DFT results

At the DFT (r2SCAN) level, AlGa₄Ni₅ in P4/mmm shows a mean imaginary part of the interband dielectric function from 800 to 2500 nm of 2.8. According to DFT (r2SCAN), Re₄PrSi₂ in Cmmm has a mean imaginary part of the interband dielectric function from 800 to 2500 nm of 21. At the DFT (r2SCAN) level, ScWB2 in P2/c shows a mean imaginary part of the interband dielectric function from 800 to 2500 nm of 26. At the DFT (r2SCAN) level, Cr3N2 in I4/mmm shows a mean imaginary part of the interband dielectric function from 800 to 2500 nm of 25.